Simulation summary

## tetragonal ordered Hf0.25Zr0.75O2 (space group P-42m)
HSE06@PBE results
computed band gap: 6.2 eV

## tetragonal LaY3P4 (space group I4/mmm), (100) surface, 11.6 Å film
PBE results
computed band gap: 0.0 eV

## orthorhombic ZrPtSi (space group Pnma), (010) surface, 3.9 Å film
AM05 results
computed band gap: 0.0 eV

## tetragonal TiNbRu2 (space group P4/mmm), (110) surface, 4.4 Å film
r2SCAN results
computed band gap: 0.0 eV